Crystal & System & Functional & Remark & Average Br–Hf ICOHP of added Br bonded to 2 Hf [eV] & Mean ICOBI per Br–Hf bond, added Br with 2 Hf neighbours \\
\hline
rearranged bare monoclinic HfO2(001) after replacement of 0.9 O/nm² with 2 Br each & 1.05 nm² surface cell & r2SCAN+rVV10 & from a provisional projection & -3.15 & 0.50 \\